DFT results

Y2ScGaN4 (space group Cm) / PBEsol / average distance from Y to its 6 nearest neighbors 2.372 Å